When high-temperature tetragonal La2NiO4 ((001) in-plane biaxial strain of +2%, no out-of-plane cell relaxation) is calculated with GGA-PBEsol, the density of states within about 0.2 eV of the Fermi energy is 0.273 states/eV per atom, the DOS spin polarization near EF is -50.85 % and the maximum local spin moment is 0.422 μ_B. Measurements on unstrained La2NiO4 (phase not stated) find an ordered moment of 1.68 μB (for Ni, neutron diffraction).
When Y2ZnN (No. 63) is calculated with PET-OMat-S (machine-learned potential) (remark: without LO-TO splitting), the highest phonon wavenumber at q = 0 (without LO–TO splitting) is 394 cm-1.
We ran optB88-vdW on Nb2ReS4Se2 (No. 156) (remark: doubtful: it includes the strain energy of another functional's geometry) and found that its E_form is -0.92 eV per atom.
We ran PET-OMat-S (machine-learned potential) on Mn2B3 (No. 194) and found that its G_VRH is 217.1 GPa, its polycrystalline Young's modulus (Hill) is 520.9 GPa, its C11 is 498.1 GPa, its C12 is 142.9 GPa, its C13 is 164.9 GPa and its C33 is 692.9 GPa.
When C3H9Br2ITe (No. 15) is calculated with HSE, the E_form is -0.22 eV per atom.
When HfZr2Pt4Bi4 (Fmm2) is calculated with r²SCAN, the cell volume per atom is 24.6 Å³ per atom.
When NiCo6Ag (P4/mmm) (at 6 GPa) is calculated with PBEsol+DMFT, the max. long-lived d moment (PM state) is 1.315 μ_B, the largest equal-time local magnetic moment of any d shell is 1.762 μ_B and the quasiparticle mass enhancement 1/Z is 3.171.
We ran GGA-PBEsol on Sr2AuGa (No. 160) and found that its density of states within about 0.2 eV of the Fermi energy is 0.698 states/eV per atom and its average Fermi velocity is 3.829 10⁵ m/s.